First-principles data

crystal & symmetry & case & functional & remark & result \\
\hline
non-crystalline SiCN hydrogenated to 21 at.% H (cell formula Si$_{46}$N$_{32}$C$_{26}$H$_{28}$) & - & one He atom, lowest-energy solute site in one amorphous cell, centred 2.19 Å from the nearest atom of the solute-free host, minimum solute–host separation r(He–H) = 2.20 Å & r2SCAN on r2SCAN+rVV10 geometries & not checked against measurements; the glass is a bond-switching model & binding energy of the dissolved species in the host (free gas as zero, negative if bound) 0.04 eV \\
hydrogenated amorphous silicon nitride (a-SiN:H, 20 at.% H, Si$_{44}$N$_{62}$H$_{26}$ supercell) & - & one Ar atom, lowest-energy solute site in one amorphous cell, centred 3.26 Å from the nearest atom of the solute-free host, minimum solute–host separation r(Ar–H) = 3.26 Å & PBE0-D3(BJ) on r2SCAN+rVV10 geometries & not checked against measurements; the glass is a bond-switching model & binding energy of the dissolved species in the host (free gas as zero, negative if bound) -0.30 eV \\
Si$_{4}$O$_{5}$N$_{2}$ in the amorphous state & - & one CH4 molecule, lowest-energy solute site in one amorphous cell, centred 2.53 Å from the nearest atom of the solute-free host, minimum solute–host separation r(H–O) = 2.20 Å & PBE0-D3(BJ) on r2SCAN+rVV10 geometries & not checked against measurements; a learned potential made the glass & binding energy of the dissolved species in the host (free gas as zero, negative if bound) -0.01 eV \\
CoSi$_{2}$ & Fm$\bar{3}$m & platinum-on-silicon substitution & DFT (r2SCAN) & not checked against measurements & solution energy of Pt relative to bulk Pt and bulk Si 0.97 eV \\
Mo & Im$\bar{3}$m & carbon interstitial defect, lowest-energy site, C coordinated by 6 Mo, C from CH$_{4}$ with H$_{2}$ released & DFT (r2SCAN) & this method missed its lab check on heats of solution & solution energy E$_{sol}$ excluding zero-point energy 2.77 eV; heat of solution with zero-point correction 2.22 eV \\
WN & Pm$\bar{3}$m & bound H–vacancy pair, with the vacancy on the N site,, H adjacent to 4 W, relative to the defect-free crystal and gas-phase H$_{2}$, pure N as reservoir for the removed N & RPBE on rescaled r2SCAN geometries & not checked against measurements & solution energy E$_{sol}$ excluding zero-point energy 1.65 eV; impurity solution energy after r2SCAN zero-point correction 1.67 eV \\
Cu atom dissolved interstitially in amorphous SiBCN with 8% H content & - & defect charge +1, E$_{F}$ at mid-gap, mean over cells (lowest-energy site in each) & HSE06 on r2SCAN geometries & not checked against measurements; the glass is a bond-switching model; the guest binds to a flaw of the glass in some cells; the glass settled further in some cells & solution energy relative to a free Cu atom -2.74 eV \\
MoP & P-6m2 & Cu on P's site & optB86b-vdW on r2SCAN geometries & not checked against measurements & solution energy of Cu relative to bulk Cu and bulk P 2.53 eV \\
amorphous SiO$_{2}$ with one added Pb atom & - & defect charge +1, E$_{F}$ at mid-gap, mean over cells (lowest-energy site in each) & HSE06 on r2SCAN geometries & not checked against measurements; a learned potential made the glass & solution energy relative to a free Pb atom -1.21 eV \\
WSi$_{2}$ & I4/mmm & tantalum-on-tungsten substitution & RPBE on r2SCAN geometries & not checked against measurements; may not be converged with the cell's size & solution energy of Ta relative to bulk Ta and bulk W -0.25 eV \\
NiAl & Pm$\bar{3}$m & silicon-on-nickel substitution & PBEsol on r2SCAN geometries & not checked against measurements & solution energy of Si relative to bulk Si and bulk Ni 1.93 eV \\
Ti$_{2}$N & P4$_{2}$/mnm & germanium-on-titanium substitution & optB86b-vdW on r2SCAN geometries & not checked against measurements & solution energy of Ge relative to bulk Ge and bulk Ti 3.52 eV \\
CoAl & Pm-3m & O trapped at a vacancy of Co, O next to 1 Co and 4 Al, including the vacancy's formation, O taken from H2O with release of H2, removed Co referred to the pure element & DFT (r2SCAN) & not checked against measurements; run without spin, though r2SCAN would give the crystal moments & solution energy E$_{sol}$ excluding zero-point energy 1.52 eV; heat of solution with zero-point correction 1.29 eV \\
amorphous MgSiO$_{3}$ with one added Ru atom & - & charge state 0, averaged over the lowest-energy site in each cell & r2SCAN+rVV10 on r2SCAN geometries & not checked against measurements; a learned potential made the glass; the glass settled further in some cells & formation energy in the Ru-rich limit (bulk Ru reference) 4.21 eV; solution energy relative to a free Ru atom -2.46 eV \\
interstitial metal impurity, Ag, in hydrogenated amorphous Si with 10 at.% H & - & defect charge -1, E$_{F}$ at mid-gap, mean over cells (lowest-energy site in each) & DFT (r2SCAN) & not checked against measurements; a learned potential made the glass & formation energy in the Ag-rich limit (bulk Ag reference) 0.35 eV; solution energy relative to a free Ag atom -2.52 eV \\
Pd & Fm$\bar{3}$m & bound vacancy–chlorine pair, Cl adjacent to 12 Pd, relative to the vacancy-free host and Cl$_{2}$ gas & r2SCAN+rVV10 on rescaled r2SCAN geometries & not checked against measurements; run without spin, though r2SCAN would give the crystal moments & solution energy E$_{sol}$ excluding zero-point energy 1.10 eV; impurity solution energy after r2SCAN zero-point correction 1.10 eV \\